Simulation summary

QSGW run on Ge2SSe3 (Cm) finished: theoretical band gap = 3.14 eV
HSE06 hybrid DFT run on MoCo4Al5 (P4/mmm), +1.2% biaxial strain in the (001) plane finished: theoretical band gap = 0.00 eV
HSE06 hybrid DFT run on FeNi14Pt (Amm2), -2.25% equibiaxial strain in (100), other strain components zero finished: theoretical band gap = 0.00 eV
r²SCAN+D3(BJ) run on CaO3Sb (R-3) finished: theoretical band gap = 1.95 eV
HSE06+D3(BJ) run on oxammite (C2H10N2O5) finished: theoretical band gap = 5.09 eV
MGGAC run on O12WY6 (R-3) finished: theoretical band gap = 3.57 eV
HSE06 hybrid DFT run on ordered Ti2Sn0.5Si0.5C (P-6m2) finished: theoretical band gap = 0.00 eV
HSE06 hybrid DFT run on Bi2NbSi2Zr (P4mm) finished: theoretical band gap = 0.00 eV
HISS run on ordered Nb2MoSi1.5Ge0.5 (Imma) finished: theoretical band gap = 0.00 eV
DFT-LDA run on PtRuW2 (P4/mmm), at the lattice parameters of W2RuNi finished: theoretical band gap = 0.00 eV
r2SCAN meta-GGA run on F6In2V (C2/m), alternating spin-up and spin-down (010) planes finished: theoretical band gap = 0.00 eV
r2SCAN meta-GGA run on ZrRh3B (Pm-3m) finished: theoretical band gap = 0.00 eV
DFT (PBEsol) run on GaRu3 (Pm-3m) finished: theoretical band gap = 0.00 eV
HSE06+D3 run on HgGaBr4 (P-1), +1.5% biaxial strain in the (001) plane finished: theoretical band gap = 3.46 eV
DFT (PBEsol) run on NbRh3 (P63/mmc) finished: theoretical band gap = 0.00 eV
DFT-LDA run on As4GeS7 (P-3m1), at the lattice parameters of GeSb4S7 (remark: doubtful: the gap is so narrow that the bands may be crossed or inverted) finished: theoretical band gap = 0.04 eV
PBE0 run on ordered GaSe0.5S0.5 (P2/m), uniaxial strain ∥ [010]: -0.5% finished: theoretical band gap = 2.73 eV
HSE06 hybrid DFT run on K3O4Sb (P-43n), -3% equibiaxial strain in (001) finished: theoretical band gap = 4.48 eV
HSE06 hybrid DFT run on NbRhV4 (F-43m), uniaxially strained by +3% along [001], zero transverse strain finished: theoretical band gap = 0.00 eV
HSE06 hybrid DFT run on Cu2ZnPbS4 (P-42m) finished: theoretical band gap = 0.00 eV
DD-r²SCANH run on GeO6Sn2Zn3 (P4mm), at 1 gigapascals finished: theoretical band gap = 2.58 eV
OFR2 run on 6R-TaS2 (R3m), -2.4% uniaxial strain along [1-100] finished: theoretical band gap = 0.00 eV
GW (G₀W₀@r²SCAN) run on Ga4In2S5Se (Cm), +5.4% shear, axes [010] and [100] finished: theoretical band gap = 2.25 eV
WC run on Ba3O9Ti2Zr (Cmmm), at 6 gigapascals finished: theoretical band gap = 2.07 eV
HSE06 hybrid DFT run on NbWCu2Rh2 (Imm2) finished: theoretical band gap = 0.00 eV
MS-B86bl run on MgPb2S2Se2Sn (Pm) finished: theoretical band gap = 0.00 eV
DD-r²SCANH run on Ga4Al4TeSe7 (P3m1), +1.5% biaxial strain in the (0001) plane finished: theoretical band gap = 1.84 eV
HSE06 hybrid DFT run on 10H-zinc sulfide, +0.75% shear, axes [11-20] and [1-100] finished: theoretical band gap = 3.40 eV; vs expt.: unstrained ZnS (phase not stated): band gap = 3.6 eV (300 K)
HSE06+D3 run on PtS8Ti3 (R-3m), +4.5% equibiaxial strain in (0001) finished: theoretical band gap = 1.12 eV
HSE06 hybrid DFT run on Al5NiTiW (P2) finished: theoretical band gap = 0.00 eV
r²SCAN+D3(BJ) run on elpasolite-type BiBr6Cs2K finished: theoretical band gap = 3.84 eV
DFT (PBEsol) run on Ge3Ni2Sc2 (Cmcm), -1.5% equibiaxial strain in (001) finished: theoretical band gap = 0.00 eV